Calculated properties

DFT-LDA run on FeB-type titanium monosilicide, (001) surface plane, t_film = 9.9 Å finished: density of states within about 0.2 eV of the Fermi level = 0.860 states/eV per atom